{"compound": "Cr4Mn5", "space_group": "I4/mmm, No. 139", "method": "r2SCAN", "mean atomic volume [Å3/atom]": 14.3}